Task: estimate the LAK on r²SCAN geometries result for a Zn atom (bonded to 3 O; to 4 O without the defect; 1.80 Å from the defect) at an O vacancy holding one H (charge -1; as H on metal; the missing O was bonded to 2 In and 2 Zn; nearest metals In at 1.7 Å, Zn at 1.8 Å, In at 2.1 Å, Zn at 2.3 Å and Ga at 3.4 Å) in amorphous InGaZnO4 of low density (5.24 g/cm³) (remark: such values missed their lab check; a learned potential made the glass; it may ionize in a larger cell; metals trap two of the electrons, and in HSE06 such forms are almost never as stable as charge +1; the sign means little, as η is near 1).
Answer: quadrupole coupling C_Q of ⁶⁷Zn 27.1 MHz